| Compound | Space group | System | Method | Remark | Result |
|---|---|---|---|---|---|
| Zn₂SnSiN₄ | Pc | - | revPBE | - | me* 0.19 m₀ |
| HfZrTiSiO₈ | I-4m2 | - | MACE-MPA-0+D3(BJ) (machine-learned potential) | - | C44 53.11 GPa; maximum zone-centre phonon frequency ω_max of the modelled cell 924.3 cm⁻¹; mixing energy relative to HfZrSi₂O₈ and HfZrTi₂O₈ in the I-4m2 structure 3.239 meV atom⁻¹ |
| HfTa2Si6 | C222 | (001) surface, 13.3 Å film | LDA | doubtful: it includes the strain energy of another functional's geometry | surface energy σ 2.67 J/m^2 |
| (010) SnGeSb₂Te₅ surface | Cm | 9.2 Å film | r²SCAN | - | work function 4.66 eV |
| HfZrTa2O8 | I-4 | - | GGA-PBEsol | - | E_f -2.99 eV atom⁻¹ |
| YTaBr₄Cl₄ | P2 | - | PBE+D3(BJ) | doubtful | hole effective mass (harmonic mean over directions) 1.755 m₀ |
| SeO₃ | C2/m | - | LDA | - | theoretical band gap 1.96 eV |
| (001) HfVGe surface | I4/mmm | 14.4 Å film | LDA | - | DOS within ~0.2 eV of EF 0.674 states/eV per atom |